Calculated properties

[HSE06 on r2SCAN geometries] low-density amorphous InGaZnO4 (4.75 g/cm³), Ga atom (bonded to 4 O; 3.82 Å from the defect) at interstitial H (charge +1; as a hydroxyl; nearest metals Zn at 2.3 Å, Zn at 2.4 Å, In at 2.6 Å, Zn at 2.7 Å and Ga at 2.9 Å) (remark: such values missed their lab check; a learned potential made the glass): ⁷¹Ga quadrupolar coupling constant C_Q = 18.5 MHz